With PBEsol (partly with r2SCAN force constants) + T-matrix and Boltzmann transport, we obtain for a C_Al center in wurtzite AlN (uncharged, unpaired electrons: 1, C shifted off its ideal site, 1E20 defects per cm³, temperature 300 K, relaxation-time approx.) (remark: the same calculation in r2SCAN missed its lab check; leaves out scattering by the defect's spin or reorientation) a phonon frequency (below which 50% of the heat is carried) of 3.5 THz and a phonon mean free path (below which 50% of the heat is carried) of 480 nm. With HSE06 (partly with r2SCAN force constants) + T-matrix and Boltzmann transport, we obtain for a Ru_Si center in diamond cubic Si (neutral defects, 1 × 10²⁰ cm⁻³, 300 K, RTA) (remark: the same calculation in r2SCAN missed its lab check; from a small supercell, whose images affect the defect strongly) a phonon frequency (below which 50% of the heat is carried) of 1.5 THz and a phonon mean free path (below which 50% of the heat is carried) of 1400 nm. Calculations on B on Si's site in 3C-SiC [F-43m] (charge -1, no free-carrier scattering, 1e20 defects/cm³, 300 K, relaxation-time approximation) with PBEsol (partly with r2SCAN force constants) + T-matrix and Boltzmann transport (remark: the same calculation in r2SCAN missed its lab check on dopants that give free carriers; the defect's scattering is probably a little low) yield a phonon frequency (below which 50% of the heat is carried) of 4.6 THz and a phonon mean free path (below which 50% of the heat is carried) of 750 nm. With r2SCAN + T-matrix and Boltzmann transport, we obtain for a Na_B center in zinc blende BN (q = -2, defect density 1×10²⁰ cm⁻³, RTA at 300 K, without phonon-carrier scattering) (remark: this method missed its lab check on dopants that give free carriers; the defect's scattering is probably a little low) a phonon frequency (below which 50% of the heat is carried) of 6.4 THz and a phonon mean free path (below which 50% of the heat is carried) of 170 nm.